When AlTi (γ, P4/mmm) is measured, the bulk modulus is 111 GPa. With PBEsol, Reuss's bound at 300 K, we obtain for gamma-AlTi (P4/mmm) a Reuss bulk modulus at 300 K by PBEsol of 116 GPa.